Formula	Symmetry	System	Functional	Result
titanium ruthenium telluride (TiRuTe)	F-43m	gap: HSE06, wavelength: 1550, thickness: 500	r2SCAN+rVV10	calculated Kane energy at the minimum direct band gap 1.06 eV
MnGe3Te4	R3m	-	r2SCAN+rVV10	formation energy per atom -0.15 eV/atom
NiAs-type MgS	P63/mmc	temperature: 300, grain: 20	r2SCAN+rVV10	c-axis phonon thermal conductivity κph at room temperature (Boltzmann transport equation, r²SCAN meta-GGA) 11.35 W/(m K)
HfNbCN	P4/mmm	-	DFT (r2SCAN)	formation energy per atom -1.18 eV/atom